compound & symmetry & theory & density [g/cm³] & mean distance to the nearest neighbour [Å] & lattice constant a [Å] & lattice constant b [Å] & lattice constant c [Å] & β of the conventional cell [°] \\
\hline
In2GaAlSbP3 & Pm & r2SCAN & 4.499 & 2.451 & 6.767 & 4.125 & 7.154 & 90.28 \\